Compound	Symmetry	Case	Functional	Magnetic moment per atom [μ_B/atom]
Rh2CoPtAl4 intermetallic	No. 166	-2% (0001) biaxial strain	HISS	0.23